DFT results

SrCaC2O6 (space group R-3) by DFT-PBEsol -> energy of formation -2.35 eV/atom
Mg4Zn3O7 (space group I4/mmm), -4.5% equibiaxial strain in (001) by DFT (LDA) -> calculated band gap 1.86 eV
rutile SnO2 by M08-SO -> calculated band gap 5.99 eV; vs measured: band gap 3.6 eV (bulk)
L12 PtPd3 (space group Pm-3m), -1% equibiaxial strain in (001) by DFT-r2SCAN (remark: without LO-TO splitting) -> top optical phonon 220 cm-1
Al2PAs (space group R-3m), +1.6% equibiaxial strain in (0001) by DFT-PBEsol -> volume 17.2 Å³/atom
Mn2FeIn (space group F-43m) by DFT-HSE06 (remark: not the ground state; without LO-TO splitting) -> top optical phonon 199 cm-1
LaYZnAl (space group Imm2) by TM -> density of states within about 0.4 eV of the Fermi level 0.754 states/eV per atom
CsRbCd2As2 (space group P-3m1) by DFT-PBEsol -> shear modulus (Hill average) 17.08 GPa, Young's modulus (Hill average) 42.52 GPa, elastic constant C11 75.20 GPa, elastic constant C12 31.29 GPa, elastic constant C13 8.75 GPa, elastic constant C33 32.79 GPa